Task: estimate the DFT (r2SCAN) result for Ba2HoGaSe5 [Cmc21].
Answer: ion-clamped dielectric constant (r²SCAN) 5.79

Q: What does DFT (r2SCAN) give for InY₃Se₆ [Cmc2₁]?
A: The ion-clamped dielectric constant (r²SCAN) is 7.12.

Q: What does DFT (r2SCAN) give for PbAl₃CdAs₅ [P1]?
A: The ion-clamped dielectric constant (r²SCAN) is 12.72.

Task: estimate the DFT (r2SCAN) result for SnF2 [Pbcn].
Answer: ion-clamped dielectric constant (r²SCAN) 3.32

Task: estimate the DFT (r2SCAN) result for Cd₂Ca₃As₂Se₂ [R-3m].
Answer: ion-clamped dielectric constant (r²SCAN) 7.73

Task: estimate the DFT (r2SCAN) result for Lu2HfO4S [R-3m].
Answer: ion-clamped dielectric constant (r²SCAN) 4.96

Q: What does DFT (r2SCAN) give for Mo₆ThSe₃S₅ [R3]?
A: The ion-clamped dielectric constant (r²SCAN) is 14.93.

Q: What does DFT (r2SCAN) give for BaPbAlTaO6 [F-43m]?
A: The ion-clamped dielectric constant (r²SCAN) is 5.10.